a Ga dangling bond (backed by three N) with added SH near the interface of SiO2 on the polar faces of Al0.25Ga0.75N (0.6 Å into the Al0.25Ga0.75N from interface 1, the metal face, (0001), of Al0.25Ga0.75N against SiO2) was studied in DFT (r2SCAN) (remark: one site in one model; the site was built around H, so may be tight; a lower structure may be missing; the passivant also bonds to other atoms; a nearby site is lower; a lower state of another sort isn't counted; its depth differs with its charge; not checked against measurements), where its BE relative to a free SH radical (positive = bound), charge state 0 initial and final equals 2.63 eV, its SH-radical binding energy, positive if bound, Fermi level at the gap center of Al₀.₂₅Ga₀.₇₅N equals 1.71 eV and its SH dissociation energy to the free SH radical, Fermi level at the conduction-band edge of Al₀.₂₅Ga₀.₇₅N equals 2.63 eV.